Formula  Symmetry  Case  Theory  Result
AgZnAuSiTe$_{4}$  #82  temperature: 300  Boltzmann equation in PET-MAD, on a structure that the potential relaxed and DFT didn't  MLIP-predicted mean relative line width of the phonon modes at room temperature from the Peierls-Boltzmann equation 12.65 %
fluorite-type PtSn$_{2}$  -  spin-orbit: if heavy  the bands' velocities (r2SCAN, with PBEsol's spin-orbit correction)  intraband plasma energy at the r2SCAN level 5.41 eV
SiO2S  R-3m  -  r²SCAN  highest Γ-point phonon frequency without LO–TO splitting 1214 cm^-1; position of the strongest Raman peak between 120 and 400 cm⁻¹ 209 cm^-1; Raman scattering efficiency of the strongest peak in the 120–400 cm⁻¹ range 263.4 10⁻⁹ per cm and steradian; integrated intensity of the strongest Raman peak between 120 and 400 cm⁻¹ relative to the whole spectrum 41 %; differential Raman cross-section per unit volume summed over all non-LO lines between 120 and 400 cm⁻¹ 437.7 10⁻⁹ per cm and steradian
KNa2AgAu2Se3  C2/m  -  r2SCANh  E$_{f}$ -0.76 eV/atom
MgCdSb$_{4}$  #22  -  r2SCAN+rVV10  calculated bandgap energy 0.90 eV
In$_{8}$As$_{2}$Se$_{9}$  #143  -  r2SCAN+rVV10  density 4.91 g/cm^3; E$_{hull}$ (compound itself excluded from the hull) 50 meV per atom; cohesive energy 3.27 eV/atom
CuTiF$_{6}$  #13  -  r2SCAN+U+rVV10  modulus of rigidity (G) 26 GPa; modulus of elasticity 63 GPa
Sc$_{2}$O$_{2}$S  #194  temperature: 300, grain: 20  HSE06  largest eigenvalue of the κ$_{l}$ tensor at room temperature (HSE06 + BTE) 16.32 W m⁻¹ K⁻¹; mean lattice contribution to the thermal conductivity at room temperature with all elements monoisotopic (Boltzmann equation, HSE06) 14.73 W m⁻¹ K⁻¹; four-phonon scattering fraction for heat-carrying phonons at room temperature (BTE, HSE06) 4.5 %; mean free path above which phonons carry half of the heat at room temperature (Boltzmann transport, HSE06) 18.8 nm; lattice thermal conductivity κ$_{a}$ at room temperature (Boltzmann transport, HSE06 hybrid functional) 16.32 W m⁻¹ K⁻¹; κ$_{lat}$ along the b axis at room temperature from the phonon Boltzmann equation in HSE06 16.32 W m⁻¹ K⁻¹
MgInSbTe  R3m  -  r2SCAN+rVV10  density 4.71 g/cm^3; E$_{hull}$ (compound itself excluded from the hull) 54 meV per atom; cohesive energy 3.00 eV/atom
MgP$_{4}$Te  #7  -  r2SCAN+rVV10  volume per atom 25.2 Å³ per atom
AuSbTe  P212121  (001) surface  r2SCAN+rVV10  surface energy σ 0.24 J m⁻²
VMoO$_{5}$F  #4  -  r²SCAN  modulus of rigidity (G) 31 GPa; modulus of elasticity 71 GPa